Task: estimate the HISS result for N occupying the oxygen site in a-InGaZnO4 (at an O site originally bonded to Ga at 1.88 Å, Zn at 2.06 Å, Ga at 2.15 Å, In at 2.18 Å) (remark: a learned potential made the glass; not checked against measurements, and a related check on crystals missed; a single hole may be bound too weakly; one site in one model; may include the glass's own relaxation; includes a lasting rearrangement of the glass).
Answer: (+/0) level's depth below the conduction band minimum 1.60 eV and (+/0) level relative to the valence band maximum 1.66 eV